{"compound": "gas-phase reaction BMe3 + H2S → BMe2(SH) + CH4", "method": "CCSD(T)//PBE0-D3(BJ)", "remark": "not checked against measurements", "reaction enthalpy ΔH_r at T = 298 K [kJ/mol]": -84.5}